At the mBJ level, Ge1 S4 Sn1 in I-4, #82 ((100) biaxial strain, ε = +4.5%) shows a calculated energy gap of 3.0 eV.
At the rVV10 level, HgPtCl6 in C2/m (remark: without LO-TO splitting) shows a top zone-centre optical mode of 309 1/cm.
At the r²SCAN+D3(BJ) level, Cl6 Cu2 Sn1 in R3, #146 ((0001) biaxial strain, ε = +3%) (remark: without LO-TO splitting) shows a top zone-centre optical mode of 281 1/cm.
According to HSE06+D3(BJ), Ga4 S2 Se1 Te1 in Cm, #8 has a volume of 24 A^3/atom.
According to PBEsol+DMFT, Mn1 Si4 in Im-3m, #229 has a calculated energy gap of 0.0 eV.
According to LDA, LiNbF6 in Fm-3m has a Poisson's ratio (Hill) of 0.278, a longitudinal wave velocity of the polycrystalline aggregate of 5.025 km/s, a v_t (polycrystal) of 2.786 km/s and a Debye temperature (elastic) of 382.3 K.
According to r²SCAN, PdNiO2 in R-3m has a volume of 11 A^3/atom.
At the DD-r²SCANH level, Ge1 Si1 in P21, #4 (under uniaxial strain of -3% in the [100] direction, other dimensions fixed) shows a calculated direct gap E_g,dir of 1.262 eV.
According to MACE-MPA-0 (machine-learned potential), beta-copper aluminum dioxide has a lowest zone-center optical phonon frequency (negative if imaginary) of 36.23 1/cm.
At the rMS-RPBEl level, Au1 Co1 Rh2 in I-4m2, #119 (remark: doubtful: it includes the strain energy of another functional's geometry) shows an enthalpy of formation of 0.2 eV per atom.
According to SCAN, BeSe in P42/mnm has a volume of 18 A^3/atom.
At the mBEEF level, IrO2 in P42/mnm (-3.6% biaxial strain in the (110) plane) shows an electronic density of states near the Fermi level (within about 0.2 eV) of 0.444 states/eV per atom.